Computed values

Task: estimate the SevenNet-l3i5 (machine-learned potential) result for TaV3N4 (space group #35).
Answer: shear modulus (VRH average) 137.2 GPa, polycrystalline Young's modulus (Hill) 357.0 GPa, VRH Poisson's ratio 0.301, isotropic aggregate V_P 7.429 km/s, transverse elastic wave velocity in the polycrystal 3.967 km/s and Debye temperature from elastic constants 627.9 K